First-principles data

When an O atom (bonded to 4 In; 3.54 Å from the defect) at an O vacancy with one H 3.4 Å away (charge -1; as H on metal; the missing O was bonded to 3 In and 1 Zn; the metals nearest to the vacant site are In at 1.7 Å, In at 2.0 Å, In at 2.4 Å, In at 2.5 Å and Zn at 3.7 Å) in indium zinc oxide (amorphous, 5 In per 1 Zn) is calculated with HSE06 on r2SCAN geometries (remark: such values missed their lab check; a learned potential made the glass; the structure isn't a minimum in HSE06; it may ionize in a larger cell; metals trap two of the electrons, and in HSE06 such forms are almost never as stable as charge +1), the oxygen-17 quadrupolar coupling C_Q is 3.38 MHz.
We ran r2SCAN with semicore states on an O atom (bonded to 2 In and 2 Ga at 1.85 to 2.46 Å) in indium gallium oxide (amorphous, 1 In per 2 Ga) (melt-quench model no. 7, without defects) (remark: such values missed their lab check; a learned potential made the glass) and found that its oxygen-17 quadrupolar coupling C_Q is -3.34 MHz.
When an O atom (bonded to 2 In and 1 Zn at 1.93 to 2.12 Å) (the lower in coupling of 2 such) in amorphous In-Zn oxide (In:Zn = 2:1) (defect-free, quenched sample 8) is calculated with LAK on r2SCAN geometries (remark: such values missed their lab check; a learned potential made the glass), the oxygen-17 quadrupolar coupling C_Q is 3.57 MHz.
We ran HSE06 on r2SCAN geometries on an O atom (bonded to 2 Ga and 2 Zn; 3.48 Å from the defect) at an O vacancy holding one H (charge -1; as H on metal; the missing O was bonded to 1 In, 1 Ga and 1 Zn; nearest metals Zn at 1.7 Å, Ga at 1.7 Å, In at 2.3 Å, In at 2.8 Å and Zn at 3.2 Å) in a-In–Ga–Zn–O with cation ratio In:Ga:Zn = 2:1:3 (remark: such values missed their lab check; a learned potential made the glass; it may ionize in a larger cell; metals trap two of the electrons, and in HSE06 such forms are almost never as stable as charge +1) and found that its oxygen-17 quadrupolar coupling C_Q is -2.86 MHz.
We ran HSE06 on r2SCAN geometries on an O atom (bonded to 3 Ga; 3.68 Å from the defect) at interstitial H (charge -1; as H on metal; nearest metals Ga at 1.6 Å, Ga at 2.5 Å, Ga at 3.0 Å, Ga at 3.2 Å and Ga at 3.3 Å) in amorphous Ga2O3 (remark: such values missed their lab check; a learned potential made the glass; usually not the lowest form at this charge; includes a lasting rearrangement of the glass) and found that its oxygen-17 quadrupolar coupling C_Q is 4.35 MHz.
When an O atom (bonded to 1 In and 2 Ga; 3.29 Å from the defect) at an O vacancy (charge +2; the missing O was bonded to 1 In and 2 Ga; nearest metals Ga at 2.1 Å, Ga at 2.3 Å, In at 2.4 Å, Ga at 3.1 Å and Ga at 3.2 Å) in indium gallium oxide (amorphous, 1 In per 5 Ga) is calculated with HSE06 on r2SCAN geometries (remark: such values missed their lab check; a learned potential made the glass; includes a lasting rearrangement of the glass), the oxygen-17 quadrupolar coupling C_Q is 5.39 MHz.
We ran r²SCAN on an O atom (bonded to 1 In and 3 Zn; 2.99 Å from the defect) at an O vacancy holding two H (charge +2; as one H on metal and a hydroxyl; the missing O was bonded to 2 In and 2 Zn; nearest metals Zn at 1.9 Å, In at 2.1 Å, Zn at 2.6 Å, In at 3.0 Å and In at 3.6 Å) in indium zinc oxide (amorphous, 1 In per 1 Zn) (remark: such values missed their lab check; a learned potential made the glass; the sign means little, as η is near 1) and found that its oxygen-17 quadrupolar coupling C_Q is 2.45 MHz and its quadrupole asymmetry parameter η is 1.
When an O atom (bonded to 1 In and 2 Ga; 2.65 Å from the defect) at interstitial H (charge -1; as H on metal; nearest metals Ga at 1.5 Å, Ga at 1.7 Å, Ga at 2.9 Å, In at 3.0 Å and In at 3.3 Å) in indium gallium oxide (amorphous, 1 In per 1 Ga) is calculated with LAK on r2SCAN geometries (remark: such values missed their lab check; a learned potential made the glass; usually not the lowest form at this charge), the oxygen-17 quadrupolar coupling C_Q is 4.99 MHz.
We ran LAK on r2SCAN geometries on an O atom (bonded to 2 In and 1 Ga; 3.11 Å from the defect) at interstitial H (charge -1; as H on metal; nearest metals Zn at 1.7 Å, Zn at 2.0 Å, In at 2.4 Å, In at 2.8 Å and Ga at 3.6 Å) in a-In–Ga–Zn–O with cation ratio In:Ga:Zn = 2:3:1 (remark: such values missed their lab check; a learned potential made the glass; usually not the lowest form at this charge; includes a lasting rearrangement of the glass) and found that its oxygen-17 quadrupolar coupling C_Q is 5.32 MHz.
When an O atom (of a hydroxyl; neighbours Ga at 1.89 Å (which has 4 O), Ga at 1.92 Å (4 O); H at 0.972 Å; 0.97 Å from the defect) at interstitial H (charge +1; as a hydroxyl; nearest metals Ga at 2.4 Å, Ga at 2.5 Å, Ga at 2.9 Å, Ga at 3.1 Å and Zn at 3.3 Å) in gallium zinc oxide (amorphous, 5 Ga per 1 Zn) is calculated with r²SCAN (remark: such values missed their lab check; a learned potential made the glass), the oxygen-17 quadrupolar coupling C_Q is 7.18 MHz and the quadrupole asymmetry parameter η is 0.75.
We ran HSE06 on r2SCAN geometries on an O atom (bonded to 2 Ga and 1 Zn; 2.97 Å from the defect) at interstitial H (charge -1; as a hydroxyl; nearest metals Zn at 2.5 Å, Ga at 2.5 Å, Zn at 2.5 Å, Ga at 2.6 Å and Ga at 3.0 Å) in amorphous Ga-Zn oxide (Ga:Zn = 1:1) (remark: such values missed their lab check; a learned potential made the glass; metals trap two of the electrons; includes a lasting rearrangement of the glass) and found that its oxygen-17 quadrupolar coupling C_Q is 5.32 MHz.
We ran LAK on r2SCAN geometries on an O atom (bonded to 1 In, 1 Ga and 2 Zn at 1.92 to 2.17 Å) in a-In–Ga–Zn–O with cation ratio In:Ga:Zn = 1:3:6 (melt-quench model no. 8, without defects) (remark: such values missed their lab check; a learned potential made the glass) and found that its oxygen-17 quadrupolar coupling C_Q is -1.92 MHz.
We ran r2SCAN with semicore states on an O atom (bonded to 5 Zn at 2.00 to 2.31 Å) in gallium zinc oxide (amorphous, 1 Ga per 5 Zn) (melt-quench model no. 5, without defects) (remark: such values missed their lab check; a learned potential made the glass) and found that its oxygen-17 quadrupolar coupling C_Q is 4.48 MHz.
When an O atom (bonded to 2 In and 2 Zn; 3.29 Å from the defect) at an O vacancy holding one H (charge +1; as H on metal; the missing O was bonded to 4 Zn; nearest metals Zn at 1.8 Å, Zn at 1.8 Å, Zn at 2.0 Å, Zn at 2.4 Å and Zn at 3.1 Å) in indium zinc oxide (amorphous, 1 In per 2 Zn) is calculated with r²SCAN (remark: such values missed their lab check; a learned potential made the glass), the oxygen-17 quadrupolar coupling C_Q is 1.35 MHz and the quadrupole asymmetry parameter η is 0.89.
When an O atom (bonded to 1 In, 2 Ga and 1 Zn; 3.70 Å from the defect) at interstitial H (charge -1; as a hydroxyl; nearest metals Ga at 2.4 Å, Ga at 2.5 Å, In at 2.6 Å, In at 2.7 Å and Zn at 3.2 Å) in a-In–Ga–Zn–O with cation ratio In:Ga:Zn = 3:1:2 is calculated with LAK on r2SCAN geometries (remark: such values missed their lab check; a learned potential made the glass; it may ionize in a larger cell; metals trap two of the electrons, and in HSE06 such forms are almost never as stable as charge +1), the oxygen-17 quadrupolar coupling C_Q is -2.58 MHz.
When an O atom (bonded to 1 In and 2 Ga; 3.89 Å from the defect) at an O vacancy holding one H (charge -1; as H on metal; the missing O was bonded to 1 In, 2 Ga and 1 Zn; nearest metals Ga at 1.5 Å, Zn at 1.7 Å, In at 2.4 Å, Ga at 2.5 Å and Ga at 2.9 Å) in amorphous InGaZnO4 is calculated with LAK on r2SCAN geometries (remark: such values missed their lab check; a learned potential made the glass; it may ionize in a larger cell; metals trap two of the electrons, and in HSE06 such forms are almost never as stable as charge +1), the oxygen-17 quadrupolar coupling C_Q is 5.43 MHz.